Simulation summary

HfSiO4 (space group I41/amd), Al on Si's site, charge 0, spin 1/2, about Cs symmetry, nucleus: O with 1 Al at 1.82 Å and 2 Hf at 2.20 to 2.35 Å, with the most spin by r2SCAN on HSE06 geometries (remark: a lower, rearranged state exists) -> ¹⁷O quadrupole coupling constant -11.1 MHz, Voronoi atomic spin population ρ 0.675 electrons
Hf$_{0.5}$Zr$_{0.5}$O$_2$:Ce (Pca2₁, Ce on 3.12% of cation sites), unstressed, disorder represented by a single Zr$_{16}$Hf$_{15}$CeO$_{64}$ quasirandom cell by DFT-HSE06 -> ⟨ε^S⟩, static relative permittivity 23.4, low-frequency dielectric constant along [100], the long axis, at constant strain 20.2, strain-clamped static dielectric constant ε$_{bb}$ 25.2, ε$_c$ at fixed strain (static, polar axis) 24.7
clean β-Si$_3$N$_4$(0001) slab, Al atom (bonded to 2 C and Cl, and to N of the surface) of intact adsorbed AlMe2Cl, surface concentration Γ = 0.67 nm⁻² by r2SCAN ΔSCF on r2SCAN+rVV10 geometries (remark: its lab check passed, but had no case like this; the surface is metastable, as it has a lower form; its calibration, in a metal, may not carry over; at best metastable, as a reacted form is lower) -> Al 2p3/2 BE (vs. E$_{vac}$ of the adsorbate-free surface, one-point calibration to experiment) 81.04 eV
Mo(CH$_2$CHCHCH$_2$)$_3$(g) + 24 N$_2$O(g) → Mo(s) + 12 CO$_2$(g) + 9 H$_2$(g) + 24 N$_2$(g) by optB88-vdW//rev-vdW-DF2 (remark: this method missed its lab check, putting depositions too far uphill) -> ΔE$_{rxn}$ (electronic) -57.25 eV, free energy of reaction, ΔG$_r$, at 200 °C and a partial pressure of 1 bar for each gas -73.21 eV, free energy of reaction, ΔG$_r$, at 300 °C and a partial pressure of 1 bar for each gas -75.99 eV, free energy of reaction, ΔG$_r$, at 400 °C and a partial pressure of 1 bar for each gas -78.84 eV
C at the asymmetric 52.2° grain boundary (3 -4 0)/(2 -11 10) (Σ75) in bcc W, lowest arrangement found, 2.66 solute atoms per nm² by DFT-PBEsol (remark: not checked against measurements) -> segregation energy from its most stable site in bulk W, mean per solute atom (negative if bound) -2.61 eV
H$_2$SO$_4$-assisted hydrolysis of the Si–N bond in the silicon nitride cluster model SiF$_3$-N(SiH$_3$)$_2$ in aqueous solution, explicit solvation by 3 extra waters, 1 molar etchant in preassociated form, associative channel by r2SCAN-D4/SMD//B3LYP-D4 (remark: this method missed its lab check) -> Gibbs energy change ΔG for forming the prereaction complex from the separated reactants at 25 °C 24.9 kJ/mol, ΔG at 25 °C from the separated reactants to the first transition state (Si–O bond formation with hydrogen transfer) 42.3 kJ/mol, Gibbs free energy of the first intermediate (adduct) relative to the separated reactants at 25 °C 32.3 kJ/mol, relative Gibbs energy of TS2 (hydrogen transfer, 25 °C, separated reactants as zero) 38.3 kJ/mol, free energy of intermediate 2 (an adduct) with respect to the isolated reactants at 25 °C 20.8 kJ/mol, G(TS3, Si-O forming) − G(separated reactants) at 25 °C 45.1 kJ/mol
hydroxyl-covered monoclinic HfO$_2$($\bar{1}$11) with OH densities of 2.3 nm⁻² (terminal) and 2.3 nm⁻² (bridging), N atom (in C6H17HfN2O; bonded to 2 C and Hf, and to Hf of the surface) of the adsorbed product of the step O-Hf(NEtMe)3* + H2O → O-Hf(NEtMe)2(OH)* + HNEtMe (earlier: Hf(NEtMe)4 binds at O-H and loses NEtMe as HNEtMe), surface concentration Γ = 0.76 nm⁻² by r2SCAN+rVV10 (remark: the product may have lower forms) -> bond distance R(N–C) 1.48 Å, bond distance R(N–Hf) 2.16 Å, N–Hf(surf) bond length 2.40 Å, vertical position with respect to the top non-H surface atom prior to adsorption 0.7 Å
cubic copper (space group Fm$\bar{3}$m), substitutional W-F pair (both on Cu sites), 108-site supercell, 4.59 Å apart, on lattice sites 4.37 Å apart, sharing no host neighbours by DFT-r2SCAN (remark: this method missed its lab check on indium's pairs in Cu and Ag) -> binding energy of the complex (positive if association is favoured) 0.072 eV
H$_2$S on fluorinated anatase TiO$_2$(101) (5.2 terminal and 5.2 bridging F per nm²), undissociated, 0.86 molecules/nm² by r2SCAN+rVV10 (remark: not checked against measurements; the gap nearly closes, so it's sensitive to the cell and method) -> adsorption energy (negative if bound) -0.24 eV
Si2H6 adsorbed on Ir(111), with a quarter layer of O in fcc hollows (2×2), coverage 0.98 per nm², reacted: split into SiOH (with O from the surface, on Ir), 4 × H (on Ir) and SiH (on Ir and O), 4 Si-H and 1 Si-Si bonds opened by vdW-DF2 -> shortest bond length between an H atom of the adsorbate and an Ir atom of the surface 1.60 Å
gaseous RuF2(NH2), name: amidodifluororuthenium by CCSD(T)//ωB97X-D3(BJ) (remark: not checked against measurements; a ground state's spin is unsure) -> electron affinity E(optimized neutral) − E(optimized anion) 2.09 eV
the gas-phase dissociative electron attachment e⁻ + Cu(NEtMe) → Cu + NEtMe⁻ by r2SCAN-D4//ωB97X-D3(BJ) (remark: not checked against measurements) -> thermochemical threshold at 0 K 1.44 eV